Computed values

## TiCoAl in Cmcm, no. 63, (001) face, film 10.0 angstroms in thickness
PBEsol results
N(E) within ~0.2 eV of E_F: 0.907 states/eV per atom

## CaPtAs in Pmc21, no. 26, (110) face, film 11.7 angstroms in thickness
PBEsol results
IP: 3.8 eV

## PtPdTe3Se, neutral Se vacancy in a sheet, 24-atom supercell
r2SCAN+rVV10 results
N(E) within ~0.4 eV of E_F: 0.382 states/eV per atom

## wurtzite-derived Mg2SbN3 in Cmc21
HSE06 results
calculated minimum vertical band gap: 2.764 eV